Computed values

Ta2NbSi2 in P4/mbm, tetragonal; LDA (remark: doubtful: it includes the strain energy of another functional's geometry); formation energy referenced to the P4/mbm phases of Nb3Si2 and Ta3Si2 16.45 meV atom⁻¹
Ta5NbSi4 in P4/m, tetragonal; WC (remark: doubtful: it includes the strain energy of another functional's geometry); formation energy referenced to the P4/mbm phases of Nb3Si2 and Ta3Si2 7.385 meV atom⁻¹
TaNb2Si2 in P4/mbm, tetragonal; rSCAN (remark: doubtful: it includes the strain energy of another functional's geometry); formation energy referenced to the P4/mbm phases of Nb3Si2 and Ta3Si2 -16.43 meV atom⁻¹